{"compound": "Au3VTe4", "space_group": "P-43m", "method": "r²SCAN+rVV10", "volume [Å³/atom]": 29.4}